formula  symmetry  system  theory  remark  result
PtGe  F-43m, No. 216  -  r²SCAN  doubtful: it includes the strain energy of another functional's geometry  relative energy E_rel (reference: Pnma structure) 270.1 meV/atom
GaAl2P3  Cmc21, No. 36  33% unlike-species pairs, Cmc21 ordering  PBE+D3(BJ)  doubtful: it includes the strain energy of another functional's geometry  E_f -0.51 eV/atom